First-principles data

Compound; Symmetry; Functional; Result
MnB2O4; I-4; constrained RPA (on PBEsol's bands without spin); "cRPA Hubbard U for the frontier d bands 5.4 eV; JH (cRPA, frontier d bands) 0.53 eV; frontier d-band interaction-to-bandwidth ratio U/W (cRPA) 3.63; energy needed to transfer an electron from one ion to another, normalized by its orbitals' broadening from hopping 11.08"
Mn2Th4Sb3N4; I4/mmm; r2SCAN; "maximum local magnetic moment 4.00 μ_B; μ_0M_s 0.00 T; spin polarization ratio at the Fermi energy (absolute value) 0.0 %; E(lowest non-FM order) − E(FM) -343 meV per magnetic atom"